- ordered PbMg<sub>3</sub>Se<sub>2</sub>Te<sub>1.5</sub>S<sub>0.5</sub> (Fmm2, #42), -1% biaxial strain parallel to (001): r²SCAN energy difference ΔE with respect to the unstrained lattice 0.669 meV per atom, half-trace of the in-plane stress tensor (compression negative) -0.338 GPa
- LiAs<sub>3</sub>O<sub>8</sub> (C2/m, #12), -1.5% biaxial strain parallel to (001): r²SCAN energy difference ΔE with respect to the unstrained lattice 4.853 meV per atom, half-trace of the in-plane stress tensor (compression negative) -4.124 GPa
- InAl4As4Sb (I-4m2), +2.4% biaxial strain in the (001) plane, other dimensions held: MACE-MPA-0 (machine-learned potential) energy difference ΔE with respect to the unstrained lattice 11.94 meV per atom, half-trace of the in-plane stress tensor (compression negative) 2.938 GPa
- PuTl<sub>3</sub> (Pm-3m, #221), +3% biaxial strain parallel to (111): CHGNet 0.3.0 (machine-learned potential) energy difference ΔE with respect to the unstrained lattice 2.761 meV per atom, half-trace of the in-plane stress tensor (compression negative) 0.588 GPa
- ordered In<sub>0.4</sub>Ga<sub>0.6</sub>As (Imm2, #44), +3% biaxial strain parallel to (001): r²SCAN energy difference ΔE with respect to the unstrained lattice 13.20 meV per atom, half-trace of the in-plane stress tensor (compression negative) 2.774 GPa
- KNaSr2Cl6 (R3), +2.25% uniaxial strain along [11-20]: PBEsol energy difference ΔE with respect to the unstrained lattice 0.868 meV per atom, applied uniaxial stress (σ > 0 for tension) 0.458 GPa
- L12 Pt<sub>3</sub>Al, +1% biaxial strain parallel to (111): MEAM (force field) energy difference ΔE with respect to the unstrained lattice 3.268 meV per atom, half-trace of the in-plane stress tensor (compression negative) 3.530 GPa
- ordered Zn<sub>0.5</sub>Cd<sub>0.5</sub>GePAs (C2, #5), +4.5% shear, axes [010] and [100]: CHGNet 0.3.0 (machine-learned potential) energy difference ΔE with respect to the unstrained lattice 1.256 meV per atom, shear component of the stress tensor 0.387 GPa
- Ta<sub>3</sub>WTi<sub>2</sub>C<sub>6</sub> (P-3m1, #164), +0.5% uniaxial deformation along [11-20]: MACE-MPA-0 (machine-learned potential) energy difference ΔE with respect to the unstrained lattice 0.365 meV per atom, applied uniaxial stress (σ > 0 for tension) 2.191 GPa
- Sn3Ge3Se5Te (P4mm), +1.6% biaxial strain in the (001) plane: PET-OMat-S (machine-learned potential) energy difference ΔE with respect to the unstrained lattice 5.045 meV per atom, half-trace of the in-plane stress tensor (compression negative) 1.819 GPa
- HfZrTa<sub>2</sub>NbC<sub>5</sub> (Imm2, #44), +3% biaxial strain parallel to (001): PET-OMAD-S (machine-learned potential) energy difference ΔE with respect to the unstrained lattice 31.97 meV per atom, half-trace of the in-plane stress tensor (compression negative) 14.50 GPa
- Mg6Si2NF (Fm-3m), -1.6% biaxial strain in the (111) plane: r²SCAN energy difference ΔE with respect to the unstrained lattice 4.046 meV per atom, half-trace of the in-plane stress tensor (compression negative) -2.736 GPa